Ta4MnAl7 (R-3m), (10-11) surface
functional: DFT-r2SCAN
work function: 4.28 eV

TaWMoAl (211) (Pmmm)
functional: DFT-r2SCAN
work function: 4.21 eV

Sc₇Pd₃₉BeAlSn₈ (010) (Imm2)
functional: DFT-r2SCAN
work function: 4.68 eV

YSi3 (P-6m2), (0001) surface
functional: DFT-r2SCAN
work function: 4.56 eV

SrNd₃Os₄Si₁₂ (010) (Imm2)
functional: DFT-r2SCAN
work function: 4.26 eV

MgTaN₂ (100) (I4₁/amd)
functional: r2SCAN+rVV10
work function: 2.28 eV

CoGeO₄ (010) (Cmmm)
functional: DFT-r2SCAN
work function: 7.95 eV

ZrCu (Cmcm), (010) surface
functional: DFT-r2SCAN
work function: 3.41 eV